Computed values

harmonic transition-state theory on optB88-vdW//rev-vdW-DF2 predicts that the reaction Ru(EtCp)2* → Ru(cyclo[C(CHCH3)CHCHCHCH])(EtCp)* + H* on Ru/Si-terminated CsCl-type RuSi(110) (remark: the same calculation in rev-vdW-DF2 missed its lab check on barriers) has a log₁₀ of the forward rate constant kf (s⁻¹) at 200 °C of 3.6, a log₁₀ of the forward rate constant kf (s⁻¹) at 300 °C of 5.2, a log₁₀ of the forward rate constant kf (s⁻¹) at 400 °C of 6.2, a base-10 logarithm of the per-site reverse rate constant in s⁻¹ at 300 °C and unit coverages of 7.4 and a base-10 logarithm of the reactive sticking coefficient at 300 °C of -3.7.

harmonic transition-state theory on RPBE//rev-vdW-DF2 predicts that Al(CH3)2_ads + RhCl(CO)2_ads → Al(CH3)2Cl_ads + Rh(CO)2_ads over Rh(111) has a log10 of the forward rate constant in site⁻¹ s⁻¹ at 200 °C and unit coverages of 9.8, a log10 of the forward rate constant in site⁻¹ s⁻¹ at 300 °C and unit coverages of 10.4, a log10 of the forward rate constant in site⁻¹ s⁻¹ at 400 °C and unit coverages of 10.7 and a base-10 logarithm of the per-site reverse rate constant in s⁻¹ at 300 °C and unit coverages of 12.4.

harmonic transition-state theory on rev-vdW-DF2 gives SiClI_ad → SiI_ad + Cl_ad on PtSi (011) (Si-terminated, axes b < a < c) (remark: this method missed its lab check on barriers) a log₁₀ of the forward rate constant kf (s⁻¹) at 200 °C of 8.8, a log₁₀ of the forward rate constant kf (s⁻¹) at 300 °C of 9.4, a log₁₀ of the forward rate constant kf (s⁻¹) at 400 °C of 9.9 and a base-10 logarithm of the per-site reverse rate constant in s⁻¹ at 300 °C and unit coverages of 5.0.

harmonic transition-state theory on r2SCAN+rVV10//rev-vdW-DF2 predicts that the reaction CH3CHCHC* → CH3CCHC* + H* on Ni/Si-terminated NiSi(111) (remark: the same calculation in rev-vdW-DF2 missed its lab check on barriers) has a log₁₀ of the forward rate constant kf (s⁻¹) at 200 °C of 6.3, a log₁₀ of the forward rate constant kf (s⁻¹) at 300 °C of 7.5, a log₁₀ of the forward rate constant kf (s⁻¹) at 400 °C of 8.4 and a base-10 logarithm of the per-site reverse rate constant in s⁻¹ at 300 °C and unit coverages of 1.8.

harmonic transition-state theory on r2SCAN+rVV10//rev-vdW-DF2 predicts that SiCl2(CH3)2(ads) → SiCl(CH3)2(ads) + Cl(ads) on the Ru(0001) surface (remark: the same calculation in rev-vdW-DF2 missed its lab check on barriers) has a log₁₀ of the forward rate constant kf (s⁻¹) at 200 °C of 5.3, a log₁₀ of the forward rate constant kf (s⁻¹) at 300 °C of 6.5, a log₁₀ of the forward rate constant kf (s⁻¹) at 400 °C of 7.4, a base-10 logarithm of the per-site reverse rate constant in s⁻¹ at 300 °C and unit coverages of -9.1 and a base-10 logarithm of the reactive sticking coefficient at 300 °C of -2.1.

harmonic transition-state theory on optB88-vdW//rev-vdW-DF2 predicts that *Hf(NH2)I4 → *Hf(NH)I4 + *H on the Hf/N-terminated HfN(100) facet (remark: the same calculation in rev-vdW-DF2 missed its lab check on barriers; the program warned about an electronic state) has a log₁₀ of the forward rate constant kf (s⁻¹) at 200 °C of -0.2, a log₁₀ of the forward rate constant kf (s⁻¹) at 300 °C of 2.1, a log₁₀ of the forward rate constant kf (s⁻¹) at 400 °C of 3.7 and a base-10 logarithm of the per-site reverse rate constant in s⁻¹ at 300 °C and unit coverages of -3.1.

harmonic transition-state theory on optB88-vdW//rev-vdW-DF2 predicts that the reaction Ir(MeCp)(chd)* → Ir(chd)* + (MeCp)* on Ir(211) (chd: 1,3-cyclohexadiene) (remark: the same calculation in rev-vdW-DF2 missed its lab check on barriers) has a log₁₀ of the forward rate constant kf (s⁻¹) at 200 °C of 3.5, a log₁₀ of the forward rate constant kf (s⁻¹) at 300 °C of 5.1, a log₁₀ of the forward rate constant kf (s⁻¹) at 400 °C of 6.3, a base-10 logarithm of the per-site reverse rate constant in s⁻¹ at 300 °C and unit coverages of -6.9 and a base-10 logarithm of the reactive sticking coefficient at 300 °C of 0.0.

harmonic transition-state theory on rev-vdW-DF2 predicts that the elementary step CH3C(CH2)CH3* + * → CH3C(CH2)CH2* + H* on tetragonal WSi2(112) with Si termination (remark: this method missed its lab check on barriers) has a log₁₀ of the forward rate constant kf (s⁻¹) at 200 °C of 8.1, a log₁₀ of the forward rate constant kf (s⁻¹) at 300 °C of 9.1, a log₁₀ of the forward rate constant kf (s⁻¹) at 400 °C of 9.8, a base-10 logarithm of the per-site reverse rate constant in s⁻¹ at 300 °C and unit coverages of 5.4 and a base-10 logarithm of the reactive sticking coefficient at 300 °C of 0.0.

harmonic transition-state theory on RPBE//rev-vdW-DF2 gives the reaction Ti(NH3)Cp2* → TiCp2* + NH3* on N/Ti-terminated TiN(100) (remark: the barrier may be far too high, as the path may not begin at the reactant's lowest pose) a log₁₀ of the forward rate constant kf (s⁻¹) at 200 °C of 13.0, a log₁₀ of the forward rate constant kf (s⁻¹) at 300 °C of 13.1, a log₁₀ of the forward rate constant kf (s⁻¹) at 400 °C of 13.1 and a base-10 logarithm of the per-site reverse rate constant in s⁻¹ at 300 °C and unit coverages of 10.1.

harmonic transition-state theory on optB88-vdW//rev-vdW-DF2 gives *AlClI2 → *AlI2 + *Cl on the Al/Co-terminated CoAl(110) facet (remark: the same calculation in rev-vdW-DF2 missed its lab check on barriers; an adsorbate has partly split) a log₁₀ of the forward rate constant kf (s⁻¹) at 200 °C of 2.9, a log₁₀ of the forward rate constant kf (s⁻¹) at 300 °C of 4.7 and a log₁₀ of the forward rate constant kf (s⁻¹) at 400 °C of 5.9.

harmonic transition-state theory on rev-vdW-DF2 predicts that the reaction NH2NH* → NHNH* + H* on Mo(111) (remark: this method missed its lab check on barriers) has a log₁₀ of the forward rate constant kf (s⁻¹) at 200 °C of 6.5, a log₁₀ of the forward rate constant kf (s⁻¹) at 300 °C of 7.7, a log₁₀ of the forward rate constant kf (s⁻¹) at 400 °C of 8.5 and a base-10 logarithm of the per-site reverse rate constant in s⁻¹ at 300 °C and unit coverages of 4.5.

harmonic transition-state theory on rev-vdW-DF2 gives the surface reaction SiHN(CH3)2_ads → N(CH3)2_ads + SiH_ads on tetragonal MoSi2(112), Si termination (remark: this method missed its lab check on barriers; the surface itself rearranges) a log₁₀ of the forward rate constant kf (s⁻¹) at 200 °C of 12.4, a log₁₀ of the forward rate constant kf (s⁻¹) at 300 °C of 12.5, a log₁₀ of the forward rate constant kf (s⁻¹) at 400 °C of 12.6 and a base-10 logarithm of the per-site reverse rate constant in s⁻¹ at 300 °C and unit coverages of 11.2.

harmonic transition-state theory on rev-vdW-DF2 predicts that the reaction Ta(CH3O)* + H* → Ta* + CH3OH* on Si-terminated TaSi2(10-12) (remark: this method missed its lab check on barriers; the saddle is only one stage's, and another may be higher; DFT didn't follow the whole path) has a log10 of the forward rate constant in site⁻¹ s⁻¹ at 200 °C and unit coverages of -13.2, a log10 of the forward rate constant in site⁻¹ s⁻¹ at 300 °C and unit coverages of -8.7, a log10 of the forward rate constant in site⁻¹ s⁻¹ at 400 °C and unit coverages of -5.6 and a base-10 logarithm of the per-site reverse rate constant in s⁻¹ at 300 °C and unit coverages of 12.2.

harmonic transition-state theory on rev-vdW-DF2 predicts that HI_ads → H_ads + I_ads on IrAl(110), Al/Ir-terminated (remark: this method missed its lab check on barriers; the saddle is mainly another motion than the bond's breaking) has a log₁₀ of the forward rate constant kf (s⁻¹) at 200 °C of 12.2, a log₁₀ of the forward rate constant kf (s⁻¹) at 300 °C of 12.2, a log₁₀ of the forward rate constant kf (s⁻¹) at 400 °C of 12.2, a base-10 logarithm of the per-site reverse rate constant in s⁻¹ at 300 °C and unit coverages of -3.5 and a base-10 logarithm of the reactive sticking coefficient at 300 °C of 0.0.

harmonic transition-state theory on optB88-vdW//rev-vdW-DF2 gives Rh(CH2CHCH2)2(CH2CHCH)* decomposition to Rh(CH2CHCH2)2* + CH2CHCH* on an Si-terminated MnP-type RhSi(011) slab with axes labelled so that b < a < c (remark: the same calculation in rev-vdW-DF2 missed its lab check on barriers; the saddle has no imaginary mode on a rigid slab; the barrier may be too low, as DFT didn't follow the whole path) a log₁₀ of the forward rate constant kf (s⁻¹) at 200 °C of 6.0, a log₁₀ of the forward rate constant kf (s⁻¹) at 300 °C of 7.3, a log₁₀ of the forward rate constant kf (s⁻¹) at 400 °C of 8.3 and a base-10 logarithm of the per-site reverse rate constant in s⁻¹ at 300 °C and unit coverages of 0.8.

harmonic transition-state theory on optB88-vdW//rev-vdW-DF2 predicts that the surface reaction SiI2N(C(CH3)(NCH(CH3)2))(CH(CH3)2)(ads) → SiIN(C(CH3)(NCH(CH3)2))(CH(CH3)2)(ads) + I(ads) on NiSi2(111) (Si termination) (remark: the same calculation in rev-vdW-DF2 missed its lab check on barriers) has a log₁₀ of the forward rate constant kf (s⁻¹) at 200 °C of 9.2, a log₁₀ of the forward rate constant kf (s⁻¹) at 300 °C of 9.8, a log₁₀ of the forward rate constant kf (s⁻¹) at 400 °C of 10.2 and a base-10 logarithm of the per-site reverse rate constant in s⁻¹ at 300 °C and unit coverages of 5.5.

harmonic transition-state theory on RPBE//rev-vdW-DF2 predicts that CHNH2(ads) → CHNH(ads) + H(ads) on Si-terminated NbSi2(10-12) (remark: the surface itself rearranges) has a log₁₀ of the forward rate constant kf (s⁻¹) at 200 °C of 4.3, a log₁₀ of the forward rate constant kf (s⁻¹) at 300 °C of 5.9, a log₁₀ of the forward rate constant kf (s⁻¹) at 400 °C of 7.0 and a base-10 logarithm of the per-site reverse rate constant in s⁻¹ at 300 °C and unit coverages of 2.0.

harmonic transition-state theory on RPBE//rev-vdW-DF2 predicts that the reaction CH3N(CH3)CH2C(CH3)(O)O* → CH3N(CH3)CH2C(CH3)O* + O* on Cu(111) has a log₁₀ of the forward rate constant kf (s⁻¹) at 200 °C of 10.5, a log₁₀ of the forward rate constant kf (s⁻¹) at 300 °C of 10.9 and a log₁₀ of the forward rate constant kf (s⁻¹) at 400 °C of 11.3.

harmonic transition-state theory on optB88-vdW//rev-vdW-DF2 gives the surface reaction CCHCHCHCC_ads → CHCHCHC_ads + C2_ads on RuAl(100), Al termination (remark: the same calculation in rev-vdW-DF2 missed its lab check on barriers) a log₁₀ of the forward rate constant kf (s⁻¹) at 200 °C of 5.9, a log₁₀ of the forward rate constant kf (s⁻¹) at 300 °C of 7.3, a log₁₀ of the forward rate constant kf (s⁻¹) at 400 °C of 8.3 and a base-10 logarithm of the per-site reverse rate constant in s⁻¹ at 300 °C and unit coverages of 9.9.

harmonic transition-state theory on r2SCAN+rVV10//rev-vdW-DF2 predicts that the reaction Ta(N(CH3)2)(NH)* → Ta(HN(CH3)2)N* on N-terminated ε-TaN(10-11) (remark: the same calculation in rev-vdW-DF2 missed its lab check on barriers) has a log₁₀ of the forward rate constant kf (s⁻¹) at 200 °C of -3.9, a log₁₀ of the forward rate constant kf (s⁻¹) at 300 °C of -0.8, a log₁₀ of the forward rate constant kf (s⁻¹) at 400 °C of 1.5 and a log10 of the reverse rate constant in s⁻¹ at 300 °C of 3.1.

harmonic transition-state theory on optB88-vdW//rev-vdW-DF2 gives AlHCl(ads) → AlCl(ads) + H(ads) on Al-terminated Al3Ta(110) (remark: the same calculation in rev-vdW-DF2 missed its lab check on barriers) a log₁₀ of the forward rate constant kf (s⁻¹) at 200 °C of 6.7, a log₁₀ of the forward rate constant kf (s⁻¹) at 300 °C of 7.9 and a log₁₀ of the forward rate constant kf (s⁻¹) at 400 °C of 8.8.

harmonic transition-state theory on optB88-vdW//rev-vdW-DF2 predicts that the reaction Al(EtCp)Cl2* → AlCl2* + (EtCp)* on Al/Ni-terminated NiAl(110) (remark: the same calculation in rev-vdW-DF2 missed its lab check on barriers; the saddle has no imaginary mode on a rigid slab) has a log₁₀ of the forward rate constant kf (s⁻¹) at 200 °C of 7.2, a log₁₀ of the forward rate constant kf (s⁻¹) at 300 °C of 8.1, a log₁₀ of the forward rate constant kf (s⁻¹) at 400 °C of 8.7, a base-10 logarithm of the per-site reverse rate constant in s⁻¹ at 300 °C and unit coverages of 10.2 and a base-10 logarithm of the reactive sticking coefficient at 300 °C of 0.0.

harmonic transition-state theory on optB88-vdW//rev-vdW-DF2 gives the reaction Al(N(CH3)2)(C2H5)* → Al(N(CH3)2)* + C2H5* on Al/Sc-terminated Al3Sc(111) (remark: the same calculation in rev-vdW-DF2 missed its lab check on barriers) a log₁₀ of the forward rate constant kf (s⁻¹) at 200 °C of -0.8, a log₁₀ of the forward rate constant kf (s⁻¹) at 300 °C of 1.6, a log₁₀ of the forward rate constant kf (s⁻¹) at 400 °C of 3.4 and a base-10 logarithm of the per-site reverse rate constant in s⁻¹ at 300 °C and unit coverages of 6.6.

harmonic transition-state theory on r2SCAN+rVV10//rev-vdW-DF2 gives the reaction Ni(CH3N(CH2)CH2CH(CH3)O)(dmap)* → Ni(dmap)* + CH3N(CH2)CH2CH(CH3)O* on Ni-terminated δ-Ni2Si(100) (axes b < a < c) (dmap: 1-dimethylamino-2-propoxide) (remark: the same calculation in rev-vdW-DF2 missed its lab check on barriers; the saddle has no imaginary mode on a rigid slab) a log₁₀ of the forward rate constant kf (s⁻¹) at 200 °C of 3.5, a log₁₀ of the forward rate constant kf (s⁻¹) at 300 °C of 5.2, a log₁₀ of the forward rate constant kf (s⁻¹) at 400 °C of 6.4 and a base-10 logarithm of the per-site reverse rate constant in s⁻¹ at 300 °C and unit coverages of -1.6.